Computed values

* MoTa2Ti (F-43m, cubic): GGA-PBEsol lowest optical phonon frequency at Γ (imaginary shown as negative) 135.8 cm^-1, electron-phonon coupling constant λ 1.139, 300 K electron mean free path 2.283 nm
* Ta3Nb2N5 (P-6m2): SevenNet-0 (machine-learned potential) lowest optical phonon frequency at Γ (imaginary shown as negative) 70.47 cm^-1
* LiRbTeO4 (I-4, tetragonal): r²SCAN+D3(BJ)-ATM lowest optical phonon frequency at Γ (imaginary shown as negative) 88.37 cm^-1, mean electronic dielectric constant ε∞ 2.528, isotropically averaged refractive index n(λ → ∞) 1.590, ne − no 0.019
* Mg2Pd3As (R-3m): r²SCAN lowest optical phonon frequency at Γ (imaginary shown as negative) -57.44 cm^-1